Calculated properties

α-quartz silica, Cd dopant on a Si site (Cd_Si), net spin 0 μB at charge 0 and 1 μB at charge -1
functional: DD-r2SCAN
remark: it has rearranged away from the named sites; a lower electronic state was found; one vibration describes it poorly; such values missed their lab check
S_HR in charge state 0, from the geometry of charge state -1: 80
effective phonon energy ħΩ in charge state 0, along the 0/-1 configuration coordinate: 48 meV
S_HR in charge state -1, from the geometry of charge state 0: 230
effective phonon energy ħΩ in charge state -1, along the 0/-1 configuration coordinate: 24 meV